TM gives substitutional Ir in iron (Fe) in Fm-3m, no. 225 (1 in every 27 substituted) (remark: doubtful: the cells may be in different spin or electronic states, so their differences needn't come from the stated change) a net spin moment of the cell of 26.07 μB.

r2SCAN meta-GGA gives the (10-10) surface of In3Pd2Ca3Ge in P-62m, no. 189 (film thickness 19.7 Å) a density of states within about 0.2 eV of the Fermi level of 0.333 states/eV per atom.

HSE06 hybrid DFT predicts that a neutral Cu-on-Zn antisite in ZnCu2Au in P4/mmm, no. 123 (32-site supercell) has a density of states within about 0.4 eV of the Fermi level of 0.238 states/eV per atom.

ωB97X gives an In substitutional on Y in yttrium trifluoride (YF3) in P-3c1, no. 165 (1 in every 6 substituted) a computed widest gap near the Fermi level of 12.62 eV and a computed gap between filled and empty levels of 12.62 eV.

r2SCAN+D3(BJ) predicts that In3Ga3S2Se4 in P3m1 has a computed widest gap near the Fermi level of 0.950 eV and a computed gap between filled and empty levels of 0.950 eV.

HSE06 hybrid DFT predicts that a sheet of CoCl3 in C2/m (3 layers) has a computed smallest direct gap of 3.420 eV.

r2SCAN meta-GGA gives a neutral P-on-As antisite (site 2 of 5) in Al7InPAs7 in Cm, no. 8 (32-site supercell) a mean outward shift of the defect site's first shell of neighbours of -0.051 Å and a largest shift of a host atom of 0.059 Å.

BEEF-vdW gives a neutral Co-on-Mn antisite in MnCoCa3O6 in R-3c, no. 167 (44-site supercell) a net spin moment of the cell of 22 μB and a largest spin moment on one atom of 2.625 μB.

r2SCAN-L gives a film, in (10-10) orientation, of Ga2InNi2 (thickness ≈ 11 Å, indices referred to the ordered cell, Zn substituted for the outermost Ga) a work function of 4.52 eV.

HSEsol predicts that the (11-20) surface of InAuCo in P3m1, no. 156 (film thickness 8.9 Å) has a net moment of 0.62 μB/atom.

SevenNet-l3i5+D3(BJ) (machine-learned potential) predicts that Mg2SeI2 in P-3m1 has a lowest optical phonon at the zone centre (negative if imaginary) of 42.69 cm⁻¹.

HSE06 hybrid DFT predicts that a Li substitutional on Cu in Cu2SrO3 in Cmmm, no. 65 (1 in every 12 substituted) has a density of states within about 0.4 eV of the Fermi level of 0.199 states/eV per atom.

GGA-PBEsol predicts that a neutral In vacancy in Ti4ZnInN2 in P-6m2 (32-atom cell, from the pure elements) has a defect formation energy of 2.26 eV.

r2SCAN+D3(BJ) gives a neutral vacancy on the F sublattice (site 5 of 6) in Rh2BaF12 in P-1, no. 2 (30-site supercell) a net spin moment of the cell of 7 μB and a largest spin moment on one atom of 1.031 μB.

r2SCAN meta-GGA gives Ti2MnIn2S6 in C2/m, no. 12 a net moment of 0.45 μB/atom.

GGA-PBEsol predicts that the (100) surface of Pt7V in I4/mmm, no. 139 (film thickness 9.7 Å) has a surface energy of 2.37 J/m2.